DFT results

At the harmonic transition-state theory on r²SCAN+rVV10//rev-vdW-DF2 level, the reaction NiCp(NO)* + H* → Ni(NO)* + CpH* on Al-terminated Ni2Al3(10-11) (remark: the same calculation in rev-vdW-DF2 missed its lab check on barriers; probably too high; only an estimate, as no saddle converged) shows a log10 of the forward rate constant in s⁻¹ (200 °C, per site at unit coverages) of -11.4, a log10 of the forward rate constant in s⁻¹ (300 °C, per site at unit coverages) of -7.0 and a log10 of the forward rate constant in s⁻¹ (400 °C, per site at unit coverages) of -3.8.

At the HSE06 on r²SCAN geometries level, an H atom (neighbours Ga at 1.54 Å (which has 3 O), Zn at 2.20 Å (4 O); nearest O at 2.65 and 2.67 Å) at an O vacancy holding two H (charge 0; as two H on metals; the missing O was bonded to 2 Ga and 1 Zn; nearest metals Ga at 1.7 Å, Zn at 2.6 Å, Ga at 2.6 Å, Ga at 3.1 Å and Ga at 3.1 Å) in amorphous InGaZnO_x (In/Ga/Zn molar ratio 1/2/1) (remark: such values missed their lab check, which had only other elements; a learned potential made the glass; includes a lasting rearrangement of the glass) shows a quadrupole coupling C_Q of ²H of 0.087 MHz and a field-gradient asymmetry η of 0.06.

At the TASK level, an As dangling bond (backed by two Ga) with added SH near the interface of Al2O3 on As-terminated GaAs(001) (d = 0.7 Å into GaAs, interface 1: upper As-term. GaAs(001)/Al2O3) (remark: one site in one model; one charge is only metastable; a lower structure may be missing; the passivant doesn't stay bonded at the defect; the defect moves or rebonds away from this site; the same calculation in HSE06 missed its lab check) shows a transition level above valence band of GaAs (+1/0) of -0.88 eV.

According to r²SCAN molecular dynamics, the recoil ejection of Nb from the surface of pristine Nb(100) (outermost Nb atom (9 Nb–Nb bonds to the surface) given a recoil energy of 7.7 eV along the outward normal, 0.87 nm² cell, 0 K, single trajectory) has a rise of the Nb (at 142.44 fs) of 3.57 Å, a rise of the Nb (at 178.44 fs) of 4.03 Å and a rise of the Nb (at 226.44 fs) of 4.56 Å.

At the LAK on r²SCAN geometries level, an In atom (bonded to 5 O at 2.09 to 2.18 Å) in non-crystalline In-Ga oxide of metal composition In:Ga = 1:1 (defect-free quenched configuration #6) (remark: such values missed their lab check, which had only other elements; a learned potential made the glass) shows a quadrupole coupling C_Q of ¹¹⁵In of -118 MHz.

According to r²SCAN, Hf at the coincidence interface of Mo(110) with TiN(001) (most stable site, one solute atom per 0.84 nm², matched at 12:10 surface cells, rotated by 26.2°, TiN strained by -1.9% and -4.1%) (remark: an idealized interface, with no sites tried inside the TiN) has a shortest Hf-N distance from the solute of 2.24 Å, a shortest Hf-Mo distance from the solute of 2.64 Å, a shortest Hf-Ti distance from the solute of 2.89 Å, a Bader charge of the Hf solute of 1.26 e and a Voronoi volume of the Hf solute of 17.8 Å³.

At the r²SCAN level, an extra Ag atom in amorphous ZrSiO4 (charge +1, mean over cells) (remark: a learned potential made the glass) shows a Bader charge of Ag (at the start of migration) of 0.72 e, a net spin moment (at the start of migration) of 0.0 μB, a distance from Ag to its nearest atom (at the start of migration) of 2.26 Å and a strain energy of the glass (at the start of migration) of 0.42 eV.

According to RPBE on r²SCAN geometries, vacancy-mediated migration of vanadium in Ti2AlN (space group P63/mmc) (substitutional on the Al site, paired with V_Al) (remark: not checked against measurements; an upper bound; activation energies built on it missed their lab check) has a migration barrier (within the (001) plane) of 0.85 eV and a top of the highest hop in which the guest moves (above the lowest guest-vacancy pair) of 0.75 eV.